DFT results

| Compound | Space group | System | Method | Remark | Result |
|---|---|---|---|---|---|
| CaY2Au2CuIn3 | Amm2 | (110) surface, 3.6 Å film | HSE06 | - | density of states N(E) averaged over approximately EF ± 0.2 eV 0.562 states/eV per atom |
| Ni3B | Cmcm | (100) surface, 4.1 Å film | r²SCAN | - | WF 4.77 eV |
| CuBO2 | #122 | Pb_B defect, 1 in 10 | PET-OMat-S (machine-learned potential) | - | substitution energy E_sub 4.81 eV |
| Al5As3Sb2 | Cm | - | HSE06 | - | calculated max. energy gap near EF 1.331 eV; calculated HOMO-LUMO gap 1.331 eV |
| Fe2VNb | #123 | Va_Nb^0 defect, 32-atom cell | r²SCAN | doubtful | density of states N(E) averaged over approximately EF ± 0.4 eV 0.855 states/eV per atom; spin polarization around the Fermi energy 10.03 %; total spin moment ms of the cell 18.82 Bohr magnetons; highest spin magnetic moment among all atomic sites 2.478 Bohr magnetons |
| CdK2N12 | #12 | Va_K^0 defect, 45-atom cell | r²SCAN | doubtful | total spin moment ms of the cell 0.998 Bohr magnetons |
| Al2NiSr | #166 | - | LDA | - | density of states N(E) averaged over approximately EF ± 0.2 eV 0.748 states/eV per atom; ⟨vF⟩ 4.043 10⁵ m/s |
| SnCdO3 | #11 | - | MACE-MPA-0 (machine-learned potential) | - | cell volume per atom 15.6 A^3/atom |
| AlTa4S8 | #216 | - | PBEsol | - | unit cell dimension a 9.882 angstrom |
| InLiK2As2(110) | #64 | 9.9 Å film | PBEsol | - | E_vac − E_VBM 3.60 eV |
| TaSn3S6Se2 | Pm | sheet, 1 layer | HSE06+D3(BJ) | - | calculated energy gap 0.00 eV |
| Sc2Se3 | #166 | Br_Se defect (6-fold site), 1 in 21 | LDA | doubtful: it includes the strain energy of another functional's geometry | substitution energy E_sub 0.53 eV |
| Sc4SbS2 | #11 | Cl_S defect, 1 in 8 | PBEsol | - | substitution energy E_sub 1.50 eV |
| TeSe2 | #12 | two-dimensional structure, 3 layers | MVS | - | CBM depth below vacuum 3.93 eV |
| Al3PdTa2 | #194 | Va_Al^0 defect, 36-atom cell | HSE06 | - | density of states N(E) averaged over approximately EF ± 0.4 eV 0.377 states/eV per atom |
| Co2NiSe4 | #141 | Sb_Se defect, 1 in 16 | LDA | - | density of states N(E) averaged over approximately EF ± 0.4 eV 0.619 states/eV per atom |
| Ir3ZrB4 | #176 | - | HSE06 | - | density of states N(E) averaged over approximately EF ± 0.4 eV 0.208 states/eV per atom |
| Sn4Rh(100) | #125 | 12.6 Å film | HSE06 | doubtful: it includes the strain energy of another functional's geometry | surface energy 0.97 J m⁻² |
| NbVC | C2/m | - | r²SCAN | - | min. internuclear distance 2.080 angstrom |
| SrH4N2 | #70 | Rb_Sr defect, 1 in 4 | r²SCAN | - | unit cell dimension a 8.203 angstrom; lattice constant b 7.504 angstrom; cell parameter along the c axis 11.33 angstrom; ⟨d⟩ from the doped site to its 14 NNs 2.940 angstrom; ΔV_atom/V_atom 6.068 % |
| TaMo4S10 | Cm | neutral S vacancy (site 5 of 10), 30-atom cell, from the pure elements | r2SCAN+D3(BJ) | - | E_form 3.32 eV |
| InGa5AsSb5 | P2 | neutral Ga vacancy (site 2 of 3), 24-atom cell, from the pure elements | OFR2 | doubtful: it includes the strain energy of another functional's geometry | E_form 2.15 eV |
| Al3Pt2 | - | (11-20) thin film, about 8 Å thick, with Ge for the outermost Al | HSE06 | - | WF 4.78 eV |
| PtCo2V | #166 | Co_Pt^0 defect, 36-atom cell | PBEsol | doubtful | density of states N(E) averaged over approximately EF ± 0.4 eV 0.774 states/eV per atom; spin polarization around the Fermi energy -27.61 %; total spin moment ms of the cell 9.17 Bohr magnetons; highest spin magnetic moment among all atomic sites 0.824 Bohr magnetons |